Lu on β-Ga2O3(100); r2SCAN; interfacial energy γ -7.60 J m⁻²
V₃Ir/InAlAs₂ (110); r2SCAN; interfacial energy γ 1.35 J m⁻²
NbN/AlN (101̄0); r2SCAN; interfacial energy γ 1.29 J m⁻²
TaN/Ge (110); r2SCAN; interfacial energy γ 1.06 J m⁻²
MoN/Cd₂SeTe (110); r2SCAN; interfacial energy γ 0.76 J m⁻²
Co/AlGaN₂ (0001); r2SCAN; interfacial energy γ 2.25 J m⁻²
VRh on α-Ga2O3(11-20); r2SCAN; interfacial energy γ -1.05 J m⁻²
AuSn/AlGaAs₂ (110); r2SCAN; interfacial energy γ 0.65 J m⁻²
Yb3Ge5 on Ge(110); r2SCAN; interfacial energy γ 0.67 J m⁻²
YRh5 on CdSe(000-1); r2SCAN; interfacial energy γ -0.34 J m⁻²
Er₃Si₅/InAlAs₂ (001); r2SCAN; interfacial energy γ 0.21 J m⁻²
RhPb/Ge (100); r2SCAN; interfacial energy γ 0.19 J m⁻²
Fe3Ga on AlN(0001); r2SCAN; interfacial energy γ 2.38 J m⁻²
VN on BeTe(110); r2SCAN; interfacial energy γ 1.25 J m⁻²
Cu/AlGaSb₂ (001); r2SCAN; interfacial energy γ 0.83 J m⁻²
Yb on GaSb(001); r2SCAN; interfacial energy γ -2.79 J m⁻²
Rh3Se8 on 6H-SiC(0001); r2SCAN; interfacial energy γ 1.31 J m⁻²
VN/GaAs (100); r2SCAN; interfacial energy γ 1.20 J m⁻²
In on InGaAs2(001); r2SCAN; interfacial energy γ 0.37 J m⁻²
Cr/CdZnTe₂ (001); r2SCAN; interfacial energy γ 2.10 J m⁻²
ErPt₃/Si (100); r2SCAN; interfacial energy γ -0.62 J m⁻²
Yb/InGaAs₂ (110); r2SCAN; interfacial energy γ -3.01 J m⁻²
Ta2AlC on H-terminated diamond(001); r2SCAN; interfacial energy γ 2.88 J m⁻²
Yb/AlGaSb₂ (110); r2SCAN; interfacial energy γ -2.26 J m⁻²
V₃Pd/InGaP₂ (001); r2SCAN; interfacial energy γ -0.13 J m⁻²
Ta₂C/H-terminated diamond (100); r2SCAN; interfacial energy γ 3.43 J m⁻²
TiFe₂/4H-SiC (0001); r2SCAN; interfacial energy γ 1.65 J m⁻²
Yb on InAlAs2(110); r2SCAN; interfacial energy γ -2.97 J m⁻²
Sr/InGaP₂ (110); r2SCAN; interfacial energy γ -1.90 J m⁻²
CrSi on AlGaSb2(001); r2SCAN; interfacial energy γ 1.38 J m⁻²
MoN/InP (110); r2SCAN; interfacial energy γ -0.01 J m⁻²
Ni₂In/InAlP₂ (001); r2SCAN; interfacial energy γ 0.31 J m⁻²